Computed values

compound	space group	case	method	remark	result
zircon-type hafnium silicate	-	nitrogen incorporated on the oxygen sublattice (N_O), net spin moment: 1 μB for charge +2, 0 μB for charge +1, metastable defect configuration for charge +1	r2SCAN	one charge is never the lowest (negative U); the same atoms are lower as another defect	generalised configuration coordinate offset ΔQ between the +2 and +1 charge states 2.19 amu^½ Å; maximum ionic displacement between the +2 and +1 charge states 0.13 Å
bond scission step AlH(CH3)2* → Al(CH3)2* + H* on the Al/Sc-terminated (111) facet of Al3Sc at an initial coverage of 5.2 I* per nm²	-	periodic surface cell of 1.16 square nanometres	optB88-vdW//rev-vdW-DF2	this method puts whole depositions too far uphill; an adsorbed state may be short-lived; the layer rearranges into a higher form than its reference, and a lower one may exist	reaction energy with each species adsorbed separately -0.22 eV
β-gallium oxide	-	vacancy-hafnium pair (V_Ga–Hf_Ga), ground-state configuration in each charge state	r2SCAN	the supercell may bias an open shell's anisotropy; not checked against measurements	biaxial strain coefficient of the formation energy, (001) plane, tensile strain positive, charge state q = 0 -14 meV/%; strain coefficient of the formation energy for uniaxial stress along [100], tension positive, charge state q = 0 -28 meV/%
tantalum nitride (TaN)	P-6m2	Zn in solid solution, element-rich limits at μ_i = μ_i(pure element) or where a vacancy formation energy reaches zero, other compounds neglected	RPBE on r2SCAN geometries	not checked against measurements	activation energy for interstitial diffusion at equilibrium under Ta-rich conditions, referenced to the most stable site 8.16 eV; activation energy for interstitial diffusion at equilibrium under N-rich conditions, referenced to the most stable site 10.05 eV
clean GaAs(111)B-2×2	-	reaction SiH4(g) → SiH3* + H* (dissociative adsorption) at two atoms of one trimer (bare As and bare As), 1.66 nm² cell	ωB97M-V//r2SCAN+rVV10	not checked against measurements; other bonds change too	E_rxn (product vs. separated reactants) 1.18 eV
the gas-phase dissociative ionization e⁻ + As(NMe2)2 → As(NMe2) + NMe2⁺ (rearranged) + 2 e⁻	-	-	PBE0-D3(BJ)//ωB97X-D3(BJ)	not checked against measurements; a ground state's spin is unsure	thermodynamic energy threshold E_thr at 0 K 8.15 eV
regular Al-O bond near the interface of Al2O3 on 4H-SiC(0001)	-	1.3 Å into the amorphous Al2O3 from interface 1, the Si face, (0001), of 4H-SiC against Al2O3, total charge 0, reaction: Al-O + H2 → Al-H + H-O	r2SCAN	one path at one site in one model; the bonds that change differ from those named; not checked against measurements	E_a,fwd 1.23 eV; reverse barrier 0.35 eV; ΔE = E_final − E_initial 0.88 eV
interstitial W in amorphous Ta3N5	-	q = +3, ensemble mean over amorphous models, lowest-energy site in each	r2SCAN	a learned potential made the glass; charge or spin leaves the guest in some cells; an electronic state is unsure	Bader effective charge of W, positive for electron loss 2.34 e; net spin moment 1 μ_B
indium zinc oxide (amorphous, 1 In per 3 Zn)	-	O atom (bonded to 4 Zn; 3.08 Å from the defect) at interstitial H (charge -1; as a hydroxyl; nearest metals Zn at 2.3 Å, Zn at 2.5 Å, Zn at 2.7 Å, In at 2.7 Å and In at 2.7 Å)	LAK on r2SCAN geometries	such values missed their lab check; a learned potential made the glass; it may ionize in a larger cell; metals trap two of the electrons, and in HSE06 such forms are almost never as stable as charge +1	C_Q(¹⁷O) -1.89 MHz
interstitial B at the coincidence interface of Al3Sc(111) with Si-terminated 3C-SiC(111)	-	area per solute 1.16 nm², supercell with 4:13 surface cells, rotation angle 13.9°, in-plane strains in SiC of 4.1% and 4.1%	r2SCAN	not checked against measurements; an idealized interface, with no sites tried inside the SiC; the conductor would break within itself first	free surface segregation energy, bulk Al3Sc interstitial site → Al3Sc fracture surface (negative when surface-bound) -0.96 eV
As at the Σ3 (112)[1-10] symmetric tilt grain boundary in bcc Mo	-	one solute atom per 0.73 nm²	r2SCAN	this method missed its lab check	segregation energy at the most stable site, relative to a substitutional site in bulk Mo (negative = favorable segregation) -0.41 eV
diamond-cubic germanium	-	silicon-nitrogen pair (Si_Ge–N_Ge), ground-state configuration in each charge state	DD-r2SCAN	-	relaxation volume of the defect with charge +1, electron chemical potential at the VBM -27.8 Å3; relaxation volume ΔV_rel of the +1 charge state, Fermi energy at the conduction band edge -20.0 Å3; sensitivity of the defect formation energy to biaxial tensile strain in the (001) plane, charge state +1, electron chemical potential at the VBM 166 meV/%; rate of change of the formation energy with uniaxial-stress tensile strain along [110], q = +1, Fermi energy at the valence band edge, lowest value over orientations 75 meV/%; formation energy change per unit tensile strain under [110] uniaxial stress, highest value over orientations, q = +1, E_F at the valence band maximum 88 meV/%
gaseous AsMe2(SiMe3)	-	name: dimethyl(trimethylsilyl)arsine	ωB97X-D3(BJ)	-	zero-point vibrational energy (ZPVE) 5.091 eV
the reaction Ti(CH3)Cl2* → Ti(CH3)Cl* + Cl* on Si/Ti-terminated C54-TiSi2(131) (axes a < b < c)	-	-	harmonic transition-state theory on rev-vdW-DF2	this method missed its lab check on barriers	log10 of the forward rate constant in s⁻¹ at 200 °C 4.2; log10 of the forward rate constant in s⁻¹ at 300 °C 5.6; log10 of the forward rate constant in s⁻¹ at 400 °C 6.6; base-10 logarithm of the per-site reverse rate constant in s⁻¹ at 300 °C and unit coverages 4.5
complex of TaH3(CH3O)2 with SiH3OCH3 formed when TaH2(CH3O)3 and SiH4 exchange ligands in the gas phase	-	singlet state	PBE0-D3(BJ)//ωB97X-D3(BJ)	not checked against measurements	H − H(separated reactants) at 298 K 17.3 kJ/mol
gas-phase oxidative addition Ir(acac)(cod) + CH4 → IrH(acac)(CH3)(cod)	-	acac: acetylacetonate, cod: 1,5-cyclooctadiene	transition-state theory with Eckart tunneling on ωB97M-V//ωB97X-D3(BJ)	this method missed its lab check on rates; may be far slower at low pressure	high-pressure-limit log₁₀(reaction efficiency per collision) at 100 °C -21.7; high-pressure-limit log₁₀(reaction efficiency per collision) at 200 °C -18.0; high-pressure-limit log₁₀(reaction efficiency per collision) at 300 °C -15.5; high-pressure-limit log₁₀(reaction efficiency per collision) at 400 °C -13.7